First-principles data

formula & symmetry & case & method & result \\
\hline
SrZnC2O6 & R-3 & P substituting for O, 1 in 24 & r2SCAN & M_tot per cell 1 μ_B; max. atomic spin moment ms 0.254 μ_B \\
cotunnite-type CaF2 & - & Rh incorporated on the Ca sublattice (Rh_{Ca}), 1/8 substitution & HSE06 & unit-cell parameter a 5.950 Å; cell parameter along the b axis 3.604 Å; c lattice constant 7.029 Å; doped-site bond distance d_avg, averaged over the 7 nearest neighbours 2.296 Å; ΔV_atom/V_atom -0.072 % \\